Q: What does DFT-PBE give for orthorhombic ZnCdCa in No. 46 (ε$_{biax}$ = +1.5% in the (001) plane)?
A: The density of states N(E) averaged over approximately E$_F$ ± 0.2 eV is 0.595 states/eV per atom, the strain energy E$_s$ is 2.328 meV per atom and the average in-plane normal stress (+ tensile, − compressive) is 1.144 GPa.

Task: estimate the PET-OMAD-S (machine-learned potential) result for trigonal Al$_2$GaAsSb$_2$ in No. 156.
Answer: G$_{Hill}$ 29.36 GPa, aggregate Young's modulus Y (VRH) 74.56 GPa, elastic stiffness coefficient c$_{11}$ 98.57 GPa, elastic stiffness coefficient c$_{12}$ 34.62 GPa, elastic stiffness coefficient c$_{13}$ 27.58 GPa and elastic stiffness coefficient c$_{33}$ 109.0 GPa

Q: What does DFT-PBEsol give for tetragonal Zn$_4$KAs$_3$ in No. 123?
A: The cell volume per atom is 21.3 Å^3/atom.

Q: What does DFT-PBE give for trigonal Nb$_2$TaC$_3$ in No. 164 (+3.6% [0001] uniaxial strain)?
A: The density of states N(E) averaged over approximately E$_F$ ± 0.2 eV is 0.350 states/eV per atom, the strain energy E$_s$ is 19.49 meV per atom and the uniaxial stress (tension positive) is 15.39 GPa.

Task: estimate the DFT-PBEsol result for Cd2HgSTe2 in P3m1.
Answer: theoretical band gap 0.00 eV

Q: What does DFT-PBE give for monoclinic AlIn$_5$N$_4$P$_2$ in No. 8 (+1.2% [100] uniaxial strain)?
A: The strain energy E$_s$ is 0.870 meV per atom and the uniaxial stress (tension positive) is 1.359 GPa.

Task: estimate the HSE06@PBE result for monoclinic AlGa$_2$As$_2$Sb in No. 8 ([001]–[010] shear strain: +1.5%).
Answer: theoretical band gap 0.67 eV

Q: What does DFT-PBEsol give for Ba2FeNbO6 in P4/mmm (-3% biaxial strain in the (001) plane) (remark: not the ground state)?
A: The magnetization M is 0.37 Bohr magnetons per atom.

Task: estimate the DFT-PBE result for NbV3C4 in Pm-3m (remark: without LO-TO splitting).
Answer: highest phonon wavenumber at q = 0 (without LO–TO splitting) 708 1/cm

Task: estimate the DFT-PBE result for tetragonal SnZr$_2$SiO$_8$ in No. 119 (ε$_{biax}$ = +2% in the (001) plane).
Answer: unit-cell parameter a 6.939 Å, length of lattice vector c 6.357 Å, theoretical density 4.961 g/cm3, avg. NN distance r$_{NN}$ 1.866 Å, shortest Sn nearest-neighbour distance 1.944 Å and distance from Sn to its farthest first-shell neighbor 1.944 Å

Task: estimate the PET-OMAD-S (machine-learned potential) result for trigonal ZrSi$_3$O$_8$ in No. 143 (+1.6% [0001] uniaxial strain).
Answer: cell volume per atom 18.7 Å^3/atom

Task: estimate the DFT (LDA) result for YSc2GaN4 in I4/mmm.
Answer: directionally averaged hole effective mass (harmonic mean) 0.396 m₀

Q: What does PET-MAD-S 1.6+D3(BJ) (machine-learned potential) give for trigonal Al$_2$GaAs$_3$ in No. 156 (ε$_{biax}$ = -1.2% in the (0001) plane)?
A: The strain energy E$_s$ is 3.257 meV per atom and the average in-plane normal stress (+ tensile, − compressive) is -1.962 GPa.

Task: estimate the rSCAN result for monoclinic VTiHf$_2$O$_8$ in No. 10.
Answer: magnetization M 0.08 Bohr magnetons per atom

Q: What does revTPSS give for vacancy-ordered double perovskite WCs$_2$Cl$_6$ in No. 225?
A: The density of states N(E) averaged over approximately E$_F$ ± 0.2 eV is 1.433 states/eV per atom.

Q: What does GFN1-xTB (tight binding) give for monoclinic Ti$_5$NbO$_{12}$ in No. 12 (remark: doubtful: the average over energy may be far from the value at the Fermi level itself, and can even change the other way)?
A: The density of states N(E) averaged over approximately E$_F$ ± 0.4 eV is 0.298 states/eV per atom.